DFT results

Crystal	Symmetry	Theory	Result
Sc2Rh3Si	No. 194	DFT-r2SCAN	scandium 3d occupation number per atom 1.8; band center ε_3d − E_F of occupied Sc states -2.26 eV; rhodium 4d occupation number per atom 8.4; band center ε_4d − E_F of occupied Rh states -2.90 eV; silicon 3p occupation number per atom 2.8; band center ε_3p − E_F of occupied Si states -4.28 eV
MnSb4SeS6	C2/m	r²SCAN+rVV10	manganese 3d occupation number per atom 5.3; occupied Mn 3d band center relative to the valence band maximum -3.12 eV; antimony 5s occupation number per atom 1.9; occupied Sb 5s band center relative to the valence band maximum -8.58 eV; antimony 5p occupation number per atom 2.3; selenium 4p occupation number per atom 4.6